First-principles data

| Crystal | Space group | System | Functional | Shortest interatomic distance from O in the bulk crystal (charge state 0) [Å] | Löwdin partial charge of O in the bulk for the 0 charge state [e] | Bulk defect relaxation volume (q = 0) [Å³] |
|---|---|---|---|---|---|---|
| carbon | Fd-3m, No. 227 | oxygen interstitial at the 90° Shockley partial, Burgers vector 1/6⟨112⟩, line along ⟨110⟩, glide plane (111), core structure: glide set, with the double-period reconstruction, one defect per 10.1 Å of line | r²SCAN | 1.27 | -0.30 | 10.0 |
| Ge | Fd-3m | interstitial O at the 90° Shockley partial, Burgers vector 1/6⟨112⟩, line along ⟨110⟩, glide plane (111), core structure: glide set, with the single-period reconstruction, one defect per 16.1 Å of line | r²SCAN | 1.77 | -0.75 | 13.6 |